Computed values

formula & symmetry & system & method & largest shift of a host atom [Å] \\
\hline
HfZrGe$_2$O$_8$ & No. 82 & neutral H interstitial (H$_{\mathrm{i}}$), calculated in a cell of 24 atoms & GGA-PBEsol & 0.268 \\
LiC$_6$ & No. 191 & neutral N interstitial (N$_{\mathrm{i}}$), calculated in a cell of 42 atoms & r²SCAN & 0.611 \\
WZ AlAs & - & neutral Al self-interstitial (Al$_{\mathrm{i}}$), calculated in a cell of 36 atoms & GGA-PBEsol & 0.106 \\
Pb$_2$ZrTiO$_6$ & No. 25 & neutral O self-interstitial (O$_{\mathrm{i}}$), calculated in a cell of 30 atoms & GGA-PBEsol & 0.678 \\
vacancy-ordered double perovskite Cs$_2$MoCl$_6$ & - & neutral Cl self-interstitial (Cl$_{\mathrm{i}}$), calculated in a cell of 36 atoms & GGA-PBE & 1.983 \\
rock-salt LaSe & Fm-3m & neutral N interstitial, 32-atom cell & LDA & 0.338 \\
C & No. 227 & neutral H interstitial (H$_{\mathrm{i}}$), calculated in a cell of 32 atoms & GGA-PBE & 0.356 \\
CaAg$_4$Bi$_2$ & No. 166 & neutral Bi self-interstitial (Bi$_{\mathrm{i}}$), calculated in a cell of 28 atoms & GGA-PBE & 1.996 \\
TaNbO$_5$ & No. 8 & neutral H interstitial (H$_{\mathrm{i}}$), calculated in a cell of 28 atoms & GGA-PBE & 0.332 \\
defect chalcopyrite CdIn2Te4 & I-4 & neutral Li interstitial, 35-atom cell & GGA-PBEsol & 0.267 \\
GeSi$_2$O$_6$ & No. 5 & neutral Li interstitial (Li$_{\mathrm{i}}$), calculated in a cell of 36 atoms & GGA-PBE & 0.564 \\
wurtzite GaN & - & neutral H interstitial (H$_{\mathrm{i}}$), (0001)-oriented, in-plane biaxial strain of +1%, supercell size 36 atoms & GGA-PBEsol & 0.604 \\
GeSi2N4 & P21/m & neutral H interstitial, 28-atom cell & LDA & 0.688 \\
Zn2GaAl3O8 & R-3m & neutral O interstitial, 28-atom cell & GGA-PBEsol & 0.598 \\
MgZn2O3 & P3m1 & neutral H interstitial, 36-atom cell & GGA-PBE & 0.803 \\
ScN & No. 139 & neutral H interstitial (H$_{\mathrm{i}}$), (001)-oriented, in-plane biaxial strain of +1.6%, supercell size 32 atoms & GGA-PBEsol & 0.137 \\